| formula | symmetry | case | theory | DOS within ~0.4 eV of E_F [states/eV per atom] |
|---|---|---|---|---|
| triclinic Ga6N2P2SbAs | P1, no. 1 | on the lattice of Al6N2P2SbAs | r2SCAN-L | 0.051 |
| trigonal W2RuCuAl8 | P312, no. 149 | - | r2SCAN+rVV10 | 0.573 |
| monoclinic ZnPbBiSb | Cc, no. 9 | - | SG4 | 0.243 |
| rhombohedral Ga7P2Bi4Sb | R3m, no. 160 | - | r2SCAN+rVV10 | 0.080 |